Computed values

r2SCAN+rVV10 gives the reaction RuO4 → RuO3* + O* at a full inhibitor layer of HCOOH (bound by HCOOH → CHO2* + ½ H2; 7.6 per nm²), less one molecule per cell, on Ru (0001), bare (1.57 nm² periodic slab model) (remark: not checked against measurements; its electronic state is in doubt; the inhibitors move aside, over an unknown barrier) an apparent activation energy relative to the separated reactants of -1.74 eV, a reaction barrier from the adsorbed state of 0.87 eV and a shift of the transition-state energy by the inhibitor, inhibited less uninhibited surface, each at its best site of 3.52 eV.
harmonic transition-state theory on r2SCAN+rVV10//rev-vdW-DF2 gives the reaction Cu(CH3CH(CH2)CH3)* + H* → Cu* + CH3CH(CH3)CH3* on Al-terminated θ-CuAl2(001) (remark: the same calculation in rev-vdW-DF2 missed its lab check on barriers; the surface itself rearranges) a log₁₀(k_−1/s⁻¹), reverse step, per site with θ = 1 for each reacting adsorbate, T = 300 °C of 3.3.
HSE06 (partly with r2SCAN force constants) + T-matrix and Boltzmann transport gives an arsenic-on-aluminum substitution (As$_{Al}$) in aluminum nitride (1E20 defects/cm3 of charge -2, As relaxes away from the ideal site, no phonon scattering by carriers, direction-averaged) (remark: the same calculation in r2SCAN missed its lab check on dopants that give free carriers; the defect's scattering is probably a little low; from a small supercell, whose images affect the defect strongly) a lattice thermal conductivity κ$_{L}$ at 300 K including only the force-constant perturbation of the defect of 110 W m⁻¹ K⁻¹.
r2SCAN on HSE06 geometries predicts that a fluorine-on-carbon substitution (F$_{C}$) in 3C-silicon carbide (3C polytype, charge +2, spin 1/2, about C3v symmetry, nucleus: C with 4 Si at 1.87 to 1.89 Å, 4.53 Å from the atom with the most spin, mean of 6 alike) (remark: probably depends on the cell's size) has a N↑ − N↓ in the atom's Voronoi cell of 0.004 electrons.
ωB97M-V/SMD//B3LYP-D4 predicts that the oxidation of the Ge–Si linkage in the SiGe model compound Ge(SiH$_{3}$)$_{2}$(OH)–SiH$_{3}$ with AcOOH in H2O (3 extra explicit H2O, [etchant] = 1 M, multistep oxidation pathway) (remark: this method missed its lab check; the change with temperature is unreliable; the vibrations don't confirm a saddle; ωB97M-V's barriers for Ge and SiGe are far above those from measured etch rates) has a Gibbs free energy barrier at 80 °C (largest rise from the reactants or any preceding minimum) of 83.7 kJ/mol and a log10 of the Eyring rate constant per bond (s⁻¹) at 80 °C and 1 M etchant of 0.5.
ωB97X-D3(BJ) gives the vapor-phase ligand metathesis of SiH$_{3}$N(CH$_{3}$)$_{2}$ with Al(CH$_{3}$)$_{2}$Cl giving SiH$_{2}$ClN(CH$_{3}$)$_{2}$ and AlH(CH$_{3}$)$_{2}$ a molar reaction entropy Δ$_{r}$S at T = 298 K and p = 1 bar of -6.1 J/(mol K) and a ZPE contribution to the enthalpy of reaction of -2.2 kJ/mol.
optB88-vdW//rev-vdW-DF2 gives the reaction WF* → W* + F* on W(110) (remark: this method puts whole depositions too far uphill) a surface reaction energy ΔE, each adsorbate in its own cell of 0.61 eV.
HSE06 on r2SCAN+rVV10 geometries predicts that rutile-phase TiO$_{2}$ doped substitutionally with 1 Ga in place of Ti and interstitially with 1 H per 16 formula units (most stable of the configurations tested, unstressed, P1 space group) (remark: not checked against measurements; the rutile cell can't hold a distortion that may lower it) has a calculated energy gap of 3.50 eV.
r2SCAN meta-GGA gives polar Pca2₁ HfO$_{2}$ containing Sc on 6.25% of cation sites together with compensating O-site vacancies on 1.56% of O sites (film orientation (111), -1% biaxial strain, Hf$_{30}$Sc$_{2}$O$_{63}$ simulation cell, one quasi-random structure) (remark: not checked against measurements) an ε$_{r}$^S (static, mean) of 20.7, a static relative permittivity ε$_{r}$ along the film normal at constant strain of 21.2, a mean optical dielectric constant of 4.68, a static relative permittivity ε$_{r}$ along the long axis a at constant strain of 18.5, a b-axis static k value at fixed strain of 22.0 and a clamped static relative permittivity along the polar axis c of 21.6.
detailed balance with unit sticking on r2SCAN+rVV10//rev-vdW-DF2 predicts that CH3Cl adsorbed on Cu(111) (remark: the same calculation in rev-vdW-DF2 missed its lab check on binding energies) has a log10 k$_{des}$ (s⁻¹) at 200 °C of 10.2, a log10 k$_{des}$ (s⁻¹) at 300 °C of 10.9 and a log10 k$_{des}$ (s⁻¹) at 400 °C of 11.3.
HSE06 hybrid DFT gives Au1 Ca1 Ga1 (space group Pnma) (after r2SCAN structural relaxation, unit cell with b < a < c) a ρ₀λ product along a (constant mean free path approximation) of 29.6 ×10⁻¹⁶ Ω m², a ρ₀λ product along b (constant mean free path approximation) of 16.4 ×10⁻¹⁶ Ω m², a (ρ₀λ)_c, constant mean free path of 15.3 ×10⁻¹⁶ Ω m² and a ρ$_{0λ}$ from the directionally averaged conductivity in the constant-mean-free-path approximation of 18.7 ×10⁻¹⁶ Ω m².
HSE06 on r2SCAN geometries gives a Ga atom (bonded to 4 O; 3.53 Å from the defect) at an O vacancy (charge 0; the missing O was bonded to 2 In, 1 Ga and 1 Zn; nearest metals Ga at 1.7 Å, Zn at 1.7 Å, In at 2.5 Å, In at 3.0 Å and Ga at 3.5 Å) in amorphous multicomponent oxide with In, Ga and Zn cations in a mole ratio of 5:1:3 (remark: such values missed their lab check; a learned potential made the glass) a ⁷¹Ga C_Q of -20.5 MHz.
r2SCAN-D4//ωB97X-D3(BJ) gives gaseous SiH3(iPr-amd) (name: (N,N'-diisopropylacetamidinato)silane) (remark: not checked against measurements; the ion is at best metastable; a dipole-bound anion wouldn't show in this basis) an adiabatic electron affinity of -0.53 eV.
CCSD(T)//ωB97X-D3(BJ) gives dissociative electron capture by gaseous PCl$_{3}$ to give PCl$_{2}$⁻ and atomic chlorine (remark: not checked against measurements) a thermodynamic threshold energy at 0 K of 1.59 eV.
HSE06 (relaxed in HSE06) predicts that the N_O defect in a-In-Zn-O (In/Zn = 1/2) (relative to half a molecule each of N$_{2}$ and O$_{2}$, electron chemical potential at the CBM, O site originally bonded to Zn at 1.86, 1.90 and 1.90 Å) (remark: a learned potential made the glass; not checked against measurements, and a related check on crystals missed; one site in one model) has a defect formation energy E^f[X^q] for q = +1 of 5.01 eV, a defect formation energy E^f[X^q] for q = 0 of 4.51 eV and a defect formation energy E^f[X^q] for q = -1 of 4.15 eV.
a collision-limit estimate on r2SCAN-D4//PBE0-D3(BJ) gives the gas-phase reaction Ru(CO)4(PMe3) → Ru(CO)3(PMe3) + CO (remark: not checked against measurements) a maximum possible log10 k∞ at 200 °C, k∞ in s⁻¹ of 1.1, a maximum possible log10 k∞ at 300 °C, k∞ in s⁻¹ of 4.2 and a maximum possible log10 k∞ at 400 °C, k∞ in s⁻¹ of 6.4.
ωB97X-D3(BJ) gives an intermediate of the gas-phase ligand exchange Rh(cod)Cp + AlCl3 → Rh(cod)Cl + AlCpCl2 (singlet, with both the old and the new bonds; cod: 1,5-cyclooctadiene) an entropy relative to the separated reactants at 298 K and 1 bar of -179.8 J/(mol K) and a q$_{Hirshfeld}$ (first reactant fragment) of 0.25 e.
r2SCAN+rVV10 predicts that one HF molecule in organosilicate glass (SiCOH) with one methyl group to three Si (modelled as Si30C10O55H30) (at one cell's bottleneck, centred 2.5 Å from the nearest atom of the undisturbed glass, closest contact H to O 2.26 Å) (remark: the glass is a bond-switching model; a lower path may be missing) has a hop distance over the barrier of 2.3 Å, a greatest start-to-end displacement of an atom of the glass matrix in the activated hop of 0.3 Å, a diffusion barrier of that individual hop from its less stable site, with coarser settings of 0.14 eV and a barrier height of that single hop above the lower of its two minima, at coarser numerical settings of 0.21 eV.
transition-state theory on ωB97M-V//r2SCAN+rVV10 predicts that the reaction O-[C3H9Si]* + Ru(acac)2(CO)2 → O-Ru(acac)(CO)2* + [C3H9Si]acac (Ru(acac)2(CO)2 = bis(acetylacetonato)dicarbonylruthenium) at a full inhibitor layer of (dimethylamino)trimethylsilane (bound by SiMe3(NMe2) + H* → SiC3H9* + C2H7N; 2.8 per nm²), less one molecule per cell, on amorphous SiO$_{2}$ with 4.1×10¹⁴ OH/cm² (at a gas pressure of 10 Pa, in a 1.45 nm² simulation cell) (remark: not checked against measurements; a higher saddle may lie on the way; crowded by its periodic images; one patch of a glass that a learned potential made; the slab has a lower form; with estimated vibrations) has a log10 of the rate constant from the adsorbed state in s⁻¹ at 250 °C of -15.5.
DFT (PBEsol) predicts that CuAl2-type Zr$_{2}$Ni (cell and coordinates from the r²SCAN meta-GGA) has a specific Sharvin conductance, (001) plane of 0.506 ×10¹⁵ S/m², a specific Sharvin conductance, (100) plane of 0.571 ×10¹⁵ S/m², a specific Sharvin conductance, (110) plane of 0.559 ×10¹⁵ S/m², a specific Sharvin conductance, (101) plane of 0.539 ×10¹⁵ S/m² and a specific Sharvin conductance, (111) plane of 0.553 ×10¹⁵ S/m².
transition-state theory on HSE06-D3(BJ)//r2SCAN+rVV10 predicts that aniline adsorbed on hydroxylated hexagonal La2O3(0001), with 10.0 OH per nm² (1.20 nm² cell, gas at 10 Pa) (remark: not checked against measurements; includes a rearrangement of the surface; the slab has a lower form; the surface has many forms, and lower ones may exist) has a log10 of the equilibrium fractional coverage by the intact molecule at 250 °C, ignoring reactions of -1.9.
TASK on r2SCAN+rVV10 geometries gives (001)-oriented polar orthorhombic Hf$_{0.5}$Zr$_{0.5}$O$_{2}$ (space group Pca2_1) between short-circuited titanium-terminated TiN(111) electrodes (t = 8 cation layers, ordered alloy, B1 TiN strain-matched to the film, abrupt monodomain model, P = 0 for cubic fluorite, 1/2 excess F per outermost cation at the top interface, P pointing from top to bottom) (remark: the same calculation in HSE06 missed its lab check) an n-type Schottky barrier with polarisation pointing away from the interface of 0.72 eV, an electron Schottky barrier height with polarization pointing toward the interface of 0.62 eV, a hole Schottky barrier height with polarization pointing away from the interface of 4.60 eV and a φ$_{Bp}$ at the interface where P points from the film into the electrode of 4.70 eV.
LAK on r2SCAN geometries gives an H atom (neighbours In at 1.75 Å (which has 4 O), Zn at 1.99 Å (3 O); nearest O at 2.54 and 2.60 Å) at an O vacancy holding one H (charge -1; as H on metal; the missing O was bonded to 3 In and 1 Zn; nearest metals Zn at 1.6 Å, In at 2.0 Å, In at 2.3 Å, In at 2.5 Å and Ga at 3.6 Å) in amorphous form of InGaZnO$_{4}$ (remark: such values missed their lab check, which had only other elements; a learned potential made the glass; metals trap two of the electrons, and in HSE06 such forms are almost never as stable as charge +1) a C_Q(²H) of 0.055 MHz and an asymmetry parameter η of the electric field gradient tensor of 0.18.
RPBE predicts that tantalum (space group Im-3m) (relaxed [100] tensile loading at a fixed hydrostatic pressure of 8 GPa, with the pressurized crystal as the stress and strain reference) has a true stress in tension at 15% strain of 14.1 GPa, a true stress in tension at 16.6% strain of 14.3 GPa, a true stress in tension at 17.5% strain of 14.3 GPa, a true stress in tension at 18.1% strain of 14.1 GPa, a true stress in tension at 18.8% strain of 13.6 GPa and a true stress in tension at 20% strain of 12.7 GPa.
ωB97M-V/SMD//B3LYP-D4 with no outer waters predicts that the aqueous conversion of [Cu(NO3)(H2O)5]⁺ (octahedral, doublet, ligand bound by 1 O) to [Cu(NO3)(H2O)3]⁺ (square pyramidal, doublet, ligand bound by 2 O) (balanced by liquid water; ligand, in any protonation state: nitrate) (remark: not checked against measurements) has a standard Gibbs free energy change at 25 °C of 10.9 kJ/mol.
r2SCAN meta-GGA predicts that interstitial O at the MoSi$_{2}$(110)/TaN(0001) coincidence interface (tetragonal MoSi$_{2}$, Ta-terminated WC-type TaN) (one solute atom per 0.71 nm², with TaN strained 2.8% and 2.5% to fit a 4:9 surface-cell match at 0.1° rotation) (remark: not checked against measurements; an idealized interface, with no sites tried inside the TaN) has an E$_{seg}$,min (bulk interstitial reference in MoSi$_{2}$, negative = bound) of -4.41 eV.
DFT (PBEsol) predicts that tetragonal (P42/nmc) HfO2 with La on 12.5% of the cation sites and compensating vacancies on 3.12% of the O sites, with the dopants clustered on neighbouring sites (σ = 0, Hf$_{28}$La$_{4}$O$_{62}$ supercell) (remark: the same calculation in r2SCAN+rVV10 missed its lab check; the tetragonal cell is distorted, and is tetragonal only on average) has an ε$_{r}$^S (static, mean) of 29.0, a smallest principal static relative permittivity, strain-clamped of 23.8, an intermediate principal low-frequency dielectric constant at constant strain, ionic plus electronic of 28.4 and a largest principal static dielectric constant at fixed strain of 34.6.
r2SCAN meta-GGA predicts that Ge on Be's site in wurtzite BeO (space group P63mc) (neutral) has a Ge self-force constant along the softest principal axis of 16.5 eV/Å², an on-site force constant of Ge along the intermediate principal axis of 16.5 eV/Å² and an on-site force constant of Ge along the stiffest direction of 18.1 eV/Å².
B2GP-PLYP-D3(BJ)//ωB97X-D3(BJ) predicts that the gas-phase ion-pair formation e⁻ + SnMe(OH)2 → Sn(OH)2⁻ + CH3⁺ + e⁻ (remark: not checked against measurements) has a thermodynamic threshold energy at 0 K of 9.97 eV.
r2SCAN with semicore states predicts that an O atom (bonded to 4 In at 2.09 to 2.19 Å) in In-Zn-O in the amorphous phase (In:Zn at. ratio 5:1) (quenched structure 2, no defects) (remark: such values missed their lab check; a learned potential made the glass) has an electric quadrupole coupling constant C_Q of the O-17 nucleus of 1.63 MHz.
ωB97X-D3(BJ) predicts that gaseous HfF3(NMe2)⁻ (doublet, anion of: (dimethylamido)trifluorohafnium) has a q$_{Hirshfeld}$(Hf) of 0.43 e, a Hirshfeld (stockholder) charge of each F atom of -0.35 e, a q$_{Hirshfeld}$(NMe2) of -0.38 e, a Hirshfeld atomic spin population of hafnium of 0.91, a Hirshfeld spin population per F atom of 0.02 and a Hirshfeld spin population on the dimethylamido ligand of 0.04.
r2SCAN-D4/SMD//B3LYP-D4 gives the aqueous cleavage of the Si-Si bond of SiH(OH)-SiH2 in the ring SiH(OH)(SiH2)4 (a cluster model of amorphous silicon) by F⁻ (3 extra explicit H2O, [etchant] = 1 M, associative pathway) (remark: this method missed its lab check; the change with temperature is unreliable) a log10 of the Eyring rate constant per bond (s⁻¹) at 80 °C and 1 M etchant of 5.5.